Simulation summary

| formula | theory | remark | result |
|---|---|---|---|
| zirconium strontium aluminum oxide glass (Sr/(Zr+Sr+Al) = 0.18, Al/(Zr+Sr+Al) = 0.16) | r2SCAN+rVV10 | a learned potential made the glass | isochoric specific heat capacity from harmonic phonons at 500 K 0.565 J g⁻¹ K⁻¹; isochoric specific heat capacity from harmonic phonons at 600 K 0.584 J g⁻¹ K⁻¹ |
| zirconium hafnium niobium yttrium oxide glass (Hf/(Zr+Hf+Nb+Y) = 0.26, Nb/(Zr+Hf+Nb+Y) = 0.23, Y/(Zr+Hf+Nb+Y) = 0.15) | r2SCAN+rVV10 | a learned potential made the glass; this method failed its lab check; its conductivities tend to be low | thermal conductivity at 100 K from Allen-Feldman theory 0.445 W/(m·K); thermal conductivity at 150 K from Allen-Feldman theory 0.631 W/(m·K); thermal conductivity at 200 K from Allen-Feldman theory 0.767 W/(m·K); thermal conductivity at 250 K from Allen-Feldman theory 0.863 W/(m·K); thermal conductivity at 400 K from Allen-Feldman theory 1.02 W/(m·K); thermal conductivity at 500 K from Allen-Feldman theory 1.06 W/(m·K) |